Relaxed structures from a DFT study of interstitial He at the 1/2⟨110⟩ 60° dislocation in Pt (Fm-3m)

They can include metastable forms and reference structures, such as a clean host or a free molecule. Learned potentials proposed many of the starting structures, and made any amorphous part.

The defect in the dipole's cell (HePt630), relaxed in PBEsol with the first 426 atoms held:
631
Lattice="42.2779 0 -0.6929 1.1936 27.1104 0.6847 0 0 8.3149" pbc="T T T"
Pt 19.886 1.14 -0.294
Pt 26.504 3.087 -0.287
Pt 40.86 10.074 -0.264
Pt 42.398 12.442 -0.335
Pt 14.929 1.365 -0.198
Pt 28.166 5.28 -0.194
Pt 23.306 5.441 -0.23
Pt 25.012 7.633 -0.173
Pt 39.349 7.726 -0.17
Pt 36.134 9.88 -0.16
Pt 41.211 3.319 -0.053
Pt 33.006 5.25 -0.098
Pt 37.839 5.403 -0.083
Pt 29.799 7.508 -0.136
Pt 34.577 7.553 -0.115
Pt 31.403 9.778 -0.118
Pt 26.667 9.852 -0.117
Pt 23.578 12.271 -0.046
Pt 25.168 14.496 0.01
Pt 20.491 14.74 0.061
Pt 22.11 16.962 0.119
Pt 6.497 8.136 0.16
Pt 19.104 19.406 0.208
Pt 20.867 21.591 0.25
Pt 3.283 10.302 0.276
Pt 22.611 23.738 0.27
Pt 24.325 25.874 0.278
Pt 1.832 7.935 0.397
Pt 19.376 26.111 0.375
Pt 3.902 3.552 0.641
Pt 0.425 5.613 0.55
Pt 2.385 1.282 0.67
Pt 5.384 5.79 0.67
Pt 7.409 1.505 0.841
Pt 22.359 1.022 1.047
Pt 17.409 1.259 1.143
Pt 24.053 3.176 1.091
Pt 12.444 1.446 1.191
Pt 19.124 3.394 1.151
Pt 9.064 3.68 1.159
Pt 30.59 5.237 1.244
Pt 25.738 5.352 1.16
Pt 20.866 5.542 1.173
Pt 15.929 5.752 1.247
Pt 27.405 7.556 1.227
Pt 22.625 7.728 1.214
Pt 41.734 7.829 1.162
Pt 38.498 9.97 1.181
Pt 14.135 3.605 1.255
Pt 35.419 5.313 1.308
Pt 40.266 5.507 1.277
Pt 10.762 5.854 1.346
Pt 32.19 7.507 1.269
Pt 36.963 7.631 1.253
Pt 17.899 7.949 1.26
Pt 13.284 8.148 1.343
Pt 29.034 9.793 1.27
Pt 33.769 9.811 1.255
Pt 24.306 9.941 1.27
Pt 19.616 10.17 1.302
Pt 25.925 12.167 1.324
Pt 42.171 1.156 1.377
Pt 8.763 8.133 1.436
Pt 14.958 10.408 1.369
Pt 21.236 12.392 1.36
Pt 16.558 12.638 1.411
Pt 22.828 14.614 1.423
Pt 7.009 26.345 1.436
Pt 10.299 10.499 1.458
Pt 11.866 12.784 1.473
Pt 18.149 14.861 1.467
Pt 13.451 15.044 1.499
Pt 8.742 15.061 1.545
Pt 19.773 17.083 1.526
Pt 15.062 17.283 1.539
Pt 10.327 17.362 1.539
Pt 7.154 19.589 1.536
Pt 3.893 21.74 1.505
Pt 8.726 21.892 1.52
Pt 5.439 24.047 1.453
Pt 5.625 10.413 1.583
Pt 7.17 12.741 1.56
Pt 4.032 14.919 1.631
Pt 5.595 17.263 1.58
Pt 21.477 19.298 1.577
Pt 16.719 19.502 1.596
Pt 11.931 19.631 1.558
Pt 23.322 21.483 1.603
Pt 13.566 21.857 1.617
Pt 10.327 24.161 1.561
Pt 4.186 8.041 1.68
Pt 0.937 10.184 1.742
Pt 2.468 12.557 1.679
Pt 18.426 21.693 1.653
Pt 20.14 23.853 1.695
Pt 15.229 24.049 1.711
Pt 21.849 25.993 1.715
Pt 11.971 26.372 1.709
Pt 16.908 26.219 1.792
Pt 2.878 5.714 1.933
Pt 1.406 3.435 2.005
Pt 4.893 1.414 2.082
Pt 6.46 3.672 2.175
Pt 42.398 12.442 2.437
Pt 19.886 1.14 2.478
Pt 9.943 1.492 2.474
Pt 26.504 3.087 2.484
Pt 21.594 3.28 2.498
Pt 23.306 5.441 2.541
Pt 40.859 10.074 2.507
Pt 14.929 1.365 2.573
Pt 16.637 3.508 2.587
Pt 28.166 5.28 2.577
Pt 18.411 5.65 2.59
Pt 8.079 5.824 2.644
Pt 29.799 7.508 2.636
Pt 25.012 7.633 2.599
Pt 39.349 7.726 2.602
Pt 20.252 7.835 2.617
Pt 36.134 9.88 2.612
Pt 41.211 3.319 2.719
Pt 11.615 3.668 2.662
Pt 33.006 5.25 2.674
Pt 37.839 5.403 2.688
Pt 13.394 5.828 2.683
Pt 34.577 7.553 2.657
Pt 15.576 8.061 2.684
Pt 31.403 9.778 2.654
Pt 26.667 9.852 2.654
Pt 21.955 10.049 2.667
Pt 17.285 10.295 2.717
Pt 23.578 12.271 2.726
Pt 11.017 8.177 2.773
Pt 12.629 10.482 2.798
Pt 18.898 12.518 2.77
Pt 14.214 12.732 2.826
Pt 25.168 14.496 2.782
Pt 20.491 14.74 2.833
Pt 2.986 23.939 2.84
Pt 4.534 26.236 2.789
Pt 6.497 8.136 2.932
Pt 7.97 10.47 2.898
Pt 9.519 12.784 2.899
Pt 15.803 14.967 2.87
Pt 11.096 15.078 2.904
Pt 22.11 16.962 2.891
Pt 17.423 17.193 2.923
Pt 7.96 17.331 2.938
Pt 12.695 17.344 2.923
Pt 4.767 19.512 2.939
Pt 9.541 19.634 2.925
Pt 6.312 21.83 2.886
Pt 11.142 21.902 2.95
Pt 7.883 24.131 2.87
Pt 9.486 26.403 2.935
Pt 3.283 10.302 3.048
Pt 4.817 12.664 3.001
Pt 6.387 15.004 2.968
Pt 3.231 17.173 3.01
Pt 19.104 19.406 2.98
Pt 14.325 19.58 2.967
Pt 20.867 21.591 3.021
Pt 15.994 21.783 3.035
Pt 22.611 23.738 3.042
Pt 12.779 24.121 3.044
Pt 24.325 25.874 3.05
Pt 1.679 14.814 3.077
Pt 17.681 23.958 3.103
Pt 19.376 26.111 3.147
Pt 1.832 7.935 3.169
Pt 14.443 26.308 3.173
Pt 0.425 5.613 3.322
Pt 2.385 1.282 3.441
Pt 3.902 3.552 3.412
Pt 5.385 5.79 3.442
Pt 7.409 1.505 3.613
Pt 22.359 1.022 3.818
Pt 17.409 1.259 3.915
Pt 24.053 3.176 3.863
Pt 19.124 3.394 3.923
Pt 9.064 3.68 3.931
Pt 25.738 5.352 3.931
Pt 20.866 5.543 3.944
Pt 41.734 7.829 3.933
Pt 12.444 1.446 3.963
Pt 14.135 3.605 4.027
Pt 30.59 5.237 4.016
Pt 40.266 5.507 4.048
Pt 15.929 5.752 4.018
Pt 32.19 7.507 4.04
Pt 27.405 7.556 3.998
Pt 36.963 7.631 4.025
Pt 22.625 7.728 3.986
Pt 17.9 7.949 4.032
Pt 29.034 9.793 4.042
Pt 33.769 9.811 4.026
Pt 24.306 9.941 4.042
Pt 38.498 9.97 3.953
Pt 42.171 1.156 4.149
Pt 35.419 5.313 4.079
Pt 10.763 5.854 4.118
Pt 13.284 8.148 4.114
Pt 19.616 10.17 4.074
Pt 14.958 10.408 4.14
Pt 25.925 12.167 4.095
Pt 21.236 12.392 4.132
Pt 8.763 8.133 4.208
Pt 10.299 10.499 4.23
Pt 16.558 12.638 4.183
Pt 11.866 12.784 4.245
Pt 22.828 14.614 4.195
Pt 18.149 14.861 4.239
Pt 5.439 24.047 4.225
Pt 7.009 26.345 4.208
Pt 7.17 12.741 4.331
Pt 13.451 15.044 4.271
Pt 8.742 15.061 4.316
Pt 19.773 17.083 4.298
Pt 15.062 17.283 4.311
Pt 10.327 17.362 4.311
Pt 21.477 19.298 4.349
Pt 7.153 19.589 4.308
Pt 11.931 19.631 4.33
Pt 3.893 21.74 4.277
Pt 8.726 21.892 4.292
Pt 10.327 24.161 4.332
Pt 5.625 10.413 4.355
Pt 2.468 12.557 4.45
Pt 4.032 14.919 4.403
Pt 5.595 17.263 4.352
Pt 16.719 19.502 4.367
Pt 23.322 21.483 4.375
Pt 18.426 21.693 4.425
Pt 13.566 21.857 4.389
Pt 4.186 8.041 4.452
Pt 0.937 10.184 4.514
Pt 20.14 23.853 4.467
Pt 15.229 24.049 4.482
Pt 21.849 25.992 4.487
Pt 11.971 26.372 4.48
Pt 16.908 26.219 4.564
Pt 2.878 5.714 4.705
Pt 1.406 3.435 4.777
Pt 4.894 1.414 4.854
Pt 6.46 3.672 4.947
Pt 19.886 1.14 5.25
Pt 9.943 1.492 5.246
Pt 42.398 12.442 5.208
Pt 14.929 1.365 5.345
Pt 26.504 3.087 5.256
Pt 21.594 3.28 5.27
Pt 28.166 5.28 5.349
Pt 23.306 5.441 5.313
Pt 40.859 10.074 5.279
Pt 16.638 3.508 5.359
Pt 11.615 3.668 5.433
Pt 33.006 5.25 5.445
Pt 18.412 5.65 5.362
Pt 8.079 5.824 5.416
Pt 29.799 7.508 5.408
Pt 25.012 7.633 5.37
Pt 34.577 7.553 5.428
Pt 39.349 7.726 5.373
Pt 20.252 7.835 5.389
Pt 31.403 9.778 5.425
Pt 26.667 9.852 5.426
Pt 36.134 9.88 5.384
Pt 21.955 10.049 5.439
Pt 41.211 3.319 5.491
Pt 37.839 5.403 5.46
Pt 13.394 5.828 5.455
Pt 15.576 8.061 5.456
Pt 11.017 8.177 5.545
Pt 17.285 10.295 5.489
Pt 23.578 12.271 5.498
Pt 18.898 12.518 5.542
Pt 12.629 10.482 5.569
Pt 14.214 12.732 5.597
Pt 25.168 14.495 5.554
Pt 20.491 14.74 5.604
Pt 15.803 14.967 5.641
Pt 2.986 23.939 5.612
Pt 7.883 24.131 5.642
Pt 4.534 26.236 5.56
Pt 6.497 8.136 5.703
Pt 7.97 10.47 5.67
Pt 9.519 12.784 5.67
Pt 6.387 15.004 5.739
Pt 11.096 15.078 5.675
Pt 22.11 16.962 5.663
Pt 17.423 17.193 5.695
Pt 7.96 17.331 5.71
Pt 12.695 17.344 5.695
Pt 4.767 19.512 5.711
Pt 9.541 19.634 5.697
Pt 14.325 19.58 5.739
Pt 6.312 21.83 5.658
Pt 11.142 21.902 5.722
Pt 9.486 26.403 5.706
Pt 3.283 10.302 5.819
Pt 4.817 12.664 5.772
Pt 1.679 14.814 5.848
Pt 3.231 17.173 5.782
Pt 19.104 19.406 5.751
Pt 20.867 21.591 5.793
Pt 15.994 21.783 5.807
Pt 22.61 23.738 5.813
Pt 12.779 24.121 5.815
Pt 24.325 25.874 5.822
Pt 1.832 7.935 5.94
Pt 17.68 23.958 5.875
Pt 19.376 26.111 5.919
Pt 14.443 26.308 5.944
Pt 0.425 5.613 6.093
Pt 2.385 1.282 6.213
Pt 3.902 3.552 6.184
Pt 5.385 5.79 6.213
Pt 7.409 1.505 6.384
Pt 22.359 1.022 6.59
Pt 24.053 3.176 6.634
Pt 17.409 1.259 6.687
Pt 12.444 1.446 6.735
Pt 19.124 3.394 6.695
Pt 9.064 3.68 6.702
Pt 25.738 5.352 6.703
Pt 20.866 5.543 6.716
Pt 41.734 7.829 6.705
Pt 38.498 9.97 6.725
Pt 14.135 3.605 6.798
Pt 30.59 5.237 6.788
Pt 40.266 5.507 6.82
Pt 15.929 5.752 6.79
Pt 32.19 7.507 6.812
Pt 27.405 7.556 6.77
Pt 36.963 7.631 6.797
Pt 22.625 7.728 6.758
Pt 17.9 7.949 6.803
Pt 29.034 9.793 6.814
Pt 33.769 9.811 6.798
Pt 24.306 9.941 6.814
Pt 19.616 10.17 6.846
Pt 42.171 1.156 6.921
Pt 35.419 5.313 6.851
Pt 10.762 5.854 6.889
Pt 13.284 8.148 6.886
Pt 14.958 10.408 6.912
Pt 25.925 12.167 6.867
Pt 21.236 12.392 6.904
Pt 8.763 8.133 6.98
Pt 10.299 10.499 7.002
Pt 16.558 12.638 6.954
Pt 11.866 12.784 7.017
Pt 22.828 14.614 6.966
Pt 18.149 14.861 7.011
Pt 13.451 15.044 7.042
Pt 3.893 21.74 7.048
Pt 5.439 24.047 6.996
Pt 7.009 26.345 6.979
Pt 5.625 10.413 7.126
Pt 7.17 12.741 7.103
Pt 8.742 15.061 7.088
Pt 19.773 17.083 7.07
Pt 5.595 17.263 7.123
Pt 15.062 17.283 7.083
Pt 10.327 17.362 7.083
Pt 21.477 19.298 7.12
Pt 16.719 19.502 7.139
Pt 7.153 19.589 7.08
Pt 11.931 19.631 7.101
Pt 23.322 21.483 7.147
Pt 8.726 21.892 7.063
Pt 10.327 24.161 7.104
Pt 4.186 8.041 7.224
Pt 2.468 12.557 7.222
Pt 4.032 14.919 7.174
Pt 18.426 21.693 7.196
Pt 13.566 21.857 7.16
Pt 20.14 23.853 7.239
Pt 0.937 10.184 7.286
Pt 15.229 24.049 7.254
Pt 21.849 25.992 7.259
Pt 16.908 26.219 7.336
Pt 11.971 26.372 7.252
Pt 1.406 3.435 7.549
Pt 2.878 5.714 7.477
Pt 4.893 1.414 7.625
Pt 6.46 3.672 7.718
Pt 9.943 1.492 8.018
Pt 21.594 3.28 8.042
Pt 16.637 3.508 8.131
Pt 18.411 5.65 8.134
Pt 11.615 3.668 8.205
Pt 8.079 5.824 8.187
Pt 13.393 5.828 8.227
Pt 20.252 7.835 8.16
Pt 15.576 8.061 8.227
Pt 21.955 10.049 8.211
Pt 11.017 8.177 8.317
Pt 17.285 10.295 8.261
Pt 12.629 10.482 8.341
Pt 18.898 12.518 8.314
Pt 4.533 26.236 8.332
Pt 7.97 10.47 8.442
Pt 14.214 12.732 8.369
Pt 9.519 12.784 8.442
Pt 15.803 14.967 8.413
Pt 11.096 15.078 8.447
Pt 6.312 21.83 8.429
Pt 2.986 23.939 8.384
Pt 7.883 24.131 8.414
Pt 4.817 12.664 8.544
Pt 6.387 15.004 8.511
Pt 17.423 17.193 8.467
Pt 7.96 17.331 8.482
Pt 12.695 17.344 8.467
Pt 4.767 19.512 8.483
Pt 9.541 19.634 8.468
Pt 14.325 19.58 8.511
Pt 11.142 21.902 8.493
Pt 9.485 26.403 8.478
Pt 1.679 14.814 8.62
Pt 3.231 17.173 8.554
Pt 15.994 21.783 8.578
Pt 17.68 23.958 8.647
Pt 12.779 24.121 8.587
Pt 14.443 26.308 8.716
Pt 24.827 0.92 -0.37
Pt 29.78 0.73 -0.223
Pt 37.702 12.223 -0.214
Pt 31.399 2.972 -0.123
Pt 28.275 12.093 -0.077
Pt 32.989 12.064 -0.123
Pt 29.859 14.335 -0.054
Pt 34.57 14.375 -0.142
Pt 33 18.852 -0.05
Pt 34.708 0.808 -0.023
Pt 39.694 1.043 0.004
Pt 36.286 3.101 -0.037
Pt 31.434 16.573 -0.045
Pt 26.775 16.726 0.05
Pt 28.445 18.986 0.084
Pt 23.819 19.17 0.16
Pt 30.461 21.238 0.23
Pt 25.713 21.383 0.181
Pt 27.581 23.558 0.185
Pt 29.315 25.679 0.273
Pt 32.667 23.247 0.436
Pt 34.304 25.608 0.611
Pt 39.361 25.883 0.73
Pt 36.446 21.365 0.837
Pt 41.319 21.534 0.844
Pt 37.853 23.625 0.754
Pt 42.806 23.827 0.771
Pt 27.3 0.831 1.044
Pt 39.914 19.207 0.998
Pt 40.052 12.329 1.112
Pt 41.611 14.7 1.056
Pt 38.456 16.847 1.122
Pt 28.958 3.007 1.177
Pt 35.349 12.131 1.224
Pt 36.921 14.481 1.18
Pt 35.243 19.028 1.2
Pt 32.242 0.726 1.284
Pt 33.838 3.015 1.32
Pt 38.751 3.213 1.348
Pt 30.63 12.052 1.291
Pt 32.217 14.325 1.296
Pt 33.786 16.634 1.28
Pt 37.213 0.932 1.387
Pt 27.513 14.402 1.367
Pt 29.1 16.645 1.395
Pt 30.722 18.911 1.414
Pt 2.052 26.112 1.41
Pt 24.444 16.833 1.473
Pt 26.146 19.066 1.507
Pt 2.385 19.417 1.585
Pt 28.139 21.313 1.564
Pt 30.093 23.455 1.621
Pt 25.088 23.646 1.611
Pt 26.811 25.791 1.627
Pt 0.874 17.067 1.678
Pt 31.822 25.582 1.828
Pt 35.339 23.521 2.038
Pt 33.897 21.318 2.08
Pt 36.861 25.772 2.085
Pt 41.851 25.995 2.113
Pt 38.918 21.437 2.245
Pt 40.349 23.725 2.16
Pt 42.285 19.311 2.322
Pt 24.826 0.921 2.404
Pt 40.801 16.956 2.436
Pt 29.78 0.746 2.546
Pt 39.267 14.586 2.503
Pt 37.569 19.106 2.465
Pt 31.401 2.978 2.646
Pt 32.991 12.07 2.65
Pt 37.701 12.225 2.556
Pt 34.573 14.385 2.628
Pt 36.123 16.731 2.587
Pt 34.736 0.827 2.745
Pt 36.296 3.109 2.733
Pt 28.274 12.09 2.695
Pt 29.863 14.344 2.718
Pt 31.441 16.615 2.727
Pt 32.963 18.962 2.692
Pt 39.7 1.046 2.775
Pt 26.771 16.724 2.822
Pt 28.447 18.991 2.848
Pt 23.822 19.173 2.93
Pt 31.185 21.284 2.876
Pt 1.472 21.637 2.907
Pt 25.727 21.388 2.952
Pt 27.58 23.573 2.961
Pt 29.317 25.695 3.044
Pt 32.79 23.428 3.25
Pt 34.366 25.664 3.388
Pt 37.889 23.63 3.521
Pt 42.815 23.831 3.543
Pt 39.379 25.891 3.499
Pt 36.475 21.363 3.572
Pt 41.337 21.534 3.621
Pt 27.306 0.83 3.817
Pt 41.61 14.7 3.829
Pt 39.918 19.203 3.773
Pt 40.051 12.328 3.884
Pt 38.459 16.842 3.893
Pt 28.96 3.008 3.951
Pt 35.348 12.128 3.996
Pt 36.923 14.469 3.951
Pt 33.78 16.644 4.042
Pt 35.259 19.001 3.951
Pt 32.261 0.748 4.057
Pt 33.844 3.022 4.092
Pt 38.758 3.217 4.12
Pt 30.63 12.056 4.061
Pt 32.216 14.336 4.062
Pt 27.514 14.402 4.138
Pt 37.231 0.942 4.16
Pt 29.102 16.649 4.163
Pt 24.444 16.832 4.245
Pt 30.725 18.934 4.152
Pt 2.057 26.114 4.181
Pt 26.141 19.065 4.274
Pt 28.139 21.313 4.265
Pt 30.178 23.477 4.334
Pt 2.385 19.416 4.357
Pt 25.097 23.648 4.385
Pt 26.818 25.793 4.404
Pt 0.874 17.068 4.45
Pt 31.857 25.627 4.596
Pt 35.404 23.543 4.833
Pt 34.075 21.278 4.851
Pt 40.354 23.725 4.936
Pt 36.902 25.789 4.858
Pt 41.857 25.996 4.887
Pt 38.913 21.438 5.005
Pt 42.285 19.312 5.098
Pt 24.829 0.92 5.176
Pt 40.799 16.957 5.209
Pt 37.566 19.1 5.245
Pt 29.792 0.743 5.323
Pt 37.703 12.219 5.329
Pt 39.266 14.586 5.276
Pt 36.125 16.704 5.344
Pt 31.403 2.98 5.421
Pt 32.989 12.066 5.419
Pt 34.57 14.375 5.394
Pt 32.992 18.909 5.443
Pt 34.743 0.834 5.518
Pt 39.701 1.046 5.548
Pt 36.295 3.109 5.506
Pt 28.274 12.09 5.466
Pt 29.861 14.341 5.49
Pt 31.439 16.606 5.497
Pt 26.776 16.728 5.593
Pt 28.443 18.984 5.61
Pt 30.402 21.196 5.565
Pt 23.818 19.169 5.701
Pt 25.716 21.384 5.719
Pt 1.473 21.637 5.68
Pt 27.609 23.561 5.721
Pt 29.335 25.692 5.812
Pt 32.818 23.466 5.99
Pt 34.394 25.681 6.164
Pt 37.861 23.62 6.3
Pt 42.808 23.827 6.316
Pt 39.377 25.886 6.274
Pt 36.44 21.341 6.36
Pt 41.321 21.534 6.396
Pt 39.911 19.21 6.546
Pt 27.31 0.822 6.588
Pt 41.611 14.701 6.6
Pt 28.959 3.004 6.723
Pt 40.052 12.329 6.656
Pt 36.92 14.47 6.726
Pt 38.453 16.845 6.668
Pt 35.262 18.963 6.732
Pt 32.252 0.735 6.831
Pt 30.629 12.05 6.832
Pt 35.348 12.128 6.767
Pt 32.215 14.321 6.832
Pt 33.785 16.608 6.811
Pt 37.212 0.928 6.934
Pt 33.84 3.018 6.866
Pt 38.747 3.208 6.893
Pt 27.514 14.405 6.909
Pt 29.106 16.652 6.935
Pt 24.445 16.832 7.017
Pt 30.729 18.911 6.959
Pt 26.14 19.061 7.049
Pt 32.53 21.09 6.973
Pt 2.055 26.112 6.954
Pt 2.385 19.416 7.129
Pt 28.088 21.297 7.08
Pt 30.135 23.451 7.104
Pt 0.874 17.067 7.222
Pt 25.098 23.647 7.152
Pt 26.819 25.788 7.17
Pt 31.848 25.588 7.388
Pt 35.326 23.491 7.598
Pt 36.87 25.778 7.634
Pt 40.335 23.72 7.706
Pt 41.849 25.992 7.659
Pt 38.869 21.444 7.779
Pt 42.283 19.312 7.867
He 34.363 21.182 7.88
Pt 39.266 14.589 8.047
Pt 40.799 16.958 7.979
Pt 37.553 19.114 8.017
Pt 36.116 16.731 8.132
Pt 1.47 21.636 8.451
